First-principles data

CoCp(CO)2 adsorbed on TiN(111), with a full layer of O in the places of the next N, and H on one O in three, adsorbed as the whole molecule, 1.08 per square nanometre; r²SCAN+rVV10 (remark: an idealized termination); deformation energy of the surface: 0.05 eV; deformation energy of the adsorbate: 0.02 eV; interaction energy of the deformed adsorbate and surface: -1.03 eV; nonlocal dispersion term of the adsorption energy: -0.50 eV
gaseous As(vinyl)Cl2; PBE0-D3(BJ); As-C distance (centre to ligand): 1.927 Å; As-Cl distance (centre to ligand): 2.185 Å; intrinsic atomic orbital charge on the central As: 0.75 e; Bader charge on the central As: 1.24 e
gas-phase ion-pair dissociation e⁻ + TiHF₃ → TiHF₂⁺ + F⁻ + e⁻; PBE0-D3(BJ)//ωB97X-D3(BJ) (remark: not checked against measurements); thermochemical threshold energy at 0 K: 11.58 eV
fluorinated bixbyite In2O3(111), with 10.1 F per nm², band of the In-F stretch of F bonded to two In (4 modes per cell), A_cell = 1.8 nm²; GGA-PBEsol (remark: not checked against measurements; one of several forms of this termination; noisy force constants; less sure, as it couples to atoms that were held); infrared intensity (per cell, field normal to the surface): 70 km/mol